With LDA, we obtain for Si3Ge2Sn in P3m1 (+2.4% biaxial strain in the (0001) plane) a lowest optical phonon at the zone centre (negative if imaginary) of 56.79 cm⁻¹.
With PET-OMAD-S (machine-learned potential), we obtain for half-Heusler MgCuBi (+1.5% biaxial strain parallel to (110)) a lowest optical phonon at the zone centre (negative if imaginary) of 129.1 cm⁻¹.
Calculations on CdHgZnS$_3$ in P3m1, trigonal (-1.2% biaxial strain parallel to (0001)) with SevenNet-0 (machine-learned potential) yield a lowest optical phonon at the zone centre (negative if imaginary) of 30.89 cm⁻¹.
With PBEsol, we obtain for SrMgO2 in P4/mmm a lowest optical phonon at the zone centre (negative if imaginary) of -228.5 cm⁻¹.
With GFN1-xTB (tight binding), we obtain for PtS$_2$ in P$\bar{3}$m1, trigonal a lowest optical phonon at the zone centre (negative if imaginary) of -237.7 cm⁻¹.
With EAM (force field), we obtain for CoAg$_2$Al in P3m1, trigonal a lowest optical phonon at the zone centre (negative if imaginary) of 54.55 cm⁻¹.
Calculations on KScF$_4$ in I$\bar{4}$m2, tetragonal with LDA (remark: doubtful) yield a lowest optical phonon at the zone centre (negative if imaginary) of -162.8 cm⁻¹.
Calculations on K$_2$TaAsO$_6$ in Fm$\bar{3}$m, cubic with PBE yield a lowest optical phonon at the zone centre (negative if imaginary) of 172.8 cm⁻¹.
With PET-OMAD-S (machine-learned potential), we obtain for α-Mg a lowest optical phonon at the zone centre (negative if imaginary) of 127.1 cm⁻¹.
Calculations on ordered Zr$_{0.75}$Ti$_{0.25}$N in P4/mmm, tetragonal (+1.5% biaxial strain parallel to (001)) with PET-MAD-S 1.6 (machine-learned potential) yield a lowest optical phonon at the zone centre (negative if imaginary) of 120.0 cm⁻¹.
Calculations on LiAsF6 in R-3 (-3% uniaxial strain along [11-20], other dimensions held) with PBEsol yield a lowest optical phonon at the zone centre (negative if imaginary) of 93.02 cm⁻¹, a mean electronic relative permittivity of 2.092 and a long-wavelength refractive index (mean over directions) of 1.446.
With MACE-MPA-0 (machine-learned potential), we obtain for LiInTe2 in P3m1 a lowest optical phonon at the zone centre (negative if imaginary) of 39.10 cm⁻¹.
Calculations on Cd$_2$PbGeAs$_4$ in I$\bar{4}$, tetragonal with WC yield a lowest optical phonon at the zone centre (negative if imaginary) of 34.56 cm⁻¹.
With RPBE, we obtain for ordered InP$_{0.5}$As$_{0.5}$ in P$\bar{4}$m2, tetragonal (shear strain of +3.6% between the [110] and [001] directions) a lowest optical phonon at the zone centre (negative if imaginary) of 57.41 cm⁻¹.
Calculations on In$_4$TeSe$_2$S in Fmm2, orthorhombic with PBE yield a lowest optical phonon at the zone centre (negative if imaginary) of -36.78 cm⁻¹.
With PBE+D3(BJ), we obtain for AlBN2 in P-6m2 (at 4 GPa) a lowest optical phonon at the zone centre (negative if imaginary) of -182.3 cm⁻¹ and a mean electronic relative permittivity of 5.187.
Calculations on SrCuSb in F$\bar{4}$3m, cubic with PBE+D3 yield a lowest optical phonon at the zone centre (negative if imaginary) of 116.2 cm⁻¹.
Calculations on ScYN$_2$ in P3m1, trigonal with PET-MAD-S 1.6 (machine-learned potential) yield a lowest optical phonon at the zone centre (negative if imaginary) of 87.04 cm⁻¹.
With vdW-DF2, we obtain for a free-standing 2D crystal of CdI$_2$ a lowest optical phonon at the zone centre (negative if imaginary) of 42.20 cm⁻¹.
Calculations on InGa$_3$AlSb$_5$ in Imm2, orthorhombic with SevenNet-0 (machine-learned potential) yield a lowest optical phonon at the zone centre (negative if imaginary) of 34.91 cm⁻¹.
With PET-OMat-S (machine-learned potential), we obtain for NbPtNi in Imm2, orthorhombic a lowest optical phonon at the zone centre (negative if imaginary) of 129.5 cm⁻¹.
With PBE, we obtain for La$_2$Si$_2$O$_7$ in Fd$\bar{3}$m, cubic a lowest optical phonon at the zone centre (negative if imaginary) of 42.81 cm⁻¹.
With GFN1-xTB (tight binding), we obtain for rock-salt InN in Fm$\bar{3}$m, cubic (+1.6% biaxial strain parallel to (001)) a lowest optical phonon at the zone centre (negative if imaginary) of 223.2 cm⁻¹.
Calculations on spinel MgGa2O4 in Fd-3m (-3% biaxial strain in the (001) plane) with PBEsol yield a lowest optical phonon at the zone centre (negative if imaginary) of 123.7 cm⁻¹, a mean electronic relative permittivity of 3.647, a long-wavelength refractive index (mean over directions) of 1.910 and a birefringence (extraordinary less ordinary index) of 0.012. Experimentally, unstrained MgGa2O4 (spinel, Fd-3m) has a refractive index of 1.869 (single crystal, at 800 nm, ellipsometry).
With PBE, we obtain for M'-type YTaO$_4$ (-0.8% biaxial strain parallel to (001)) a lowest optical phonon at the zone centre (negative if imaginary) of 110.5 cm⁻¹, a mean electronic relative permittivity of 4.628 and a long-wavelength refractive index (mean over directions) of 2.151.
With MACE-MPA-0 (machine-learned potential), we obtain for CuZn$_2$O$_3$ in I$\bar{4}$m2, tetragonal a lowest optical phonon at the zone centre (negative if imaginary) of 87.26 cm⁻¹.
With MACE-MPA-0 (machine-learned potential), we obtain for Ti$_4$VCN$_4$ in R3m, rhombohedral a lowest optical phonon at the zone centre (negative if imaginary) of 113.7 cm⁻¹.
With MACE-MPA-0 (machine-learned potential), we obtain for K$_2$MgGeO$_4$ in F$\bar{4}$3m, cubic a lowest optical phonon at the zone centre (negative if imaginary) of -168.4 cm⁻¹.
With non-SCC DFTB (tight binding), we obtain for SiC$_2$ in P$\bar{3}$m1, trigonal (+0.5% biaxial strain parallel to (0001)) a lowest optical phonon at the zone centre (negative if imaginary) of 225.5 cm⁻¹.
With PBEsol, we obtain for SrNiOTe in Cmcm, orthorhombic a lowest optical phonon at the zone centre (negative if imaginary) of 21.87 cm⁻¹.
Calculations on Si5CGe4 in Imm2 (+1.5% biaxial strain in the (001) plane) with PBEsol yield a lowest optical phonon at the zone centre (negative if imaginary) of 69.14 cm⁻¹.
With PBEsol, we obtain for Sc2GaAlSe6 in R3 a lowest optical phonon at the zone centre (negative if imaginary) of 76.01 cm⁻¹.